Calculated properties

BeNi(110) surface (Pm-3m, No. 221), 9.1-Å-thick slab | DFT (PBEsol) | N(E) within ~0.2 eV of E_F: 0.412 states/eV per atom
Tl2BiAsCl8 (Immm) | AM05 | m_e*: 0.48 m0
AgW2(010) surface (Fmmm, No. 69), 8.9-Å-thick slab | DFT (PBE) | surface energy: 2.02 J/m²
C2SiW(11-20) surface (P3m1, No. 156), 9.3-Å-thick slab | DFT (PBEsol) | surface energy: 2.26 J/m²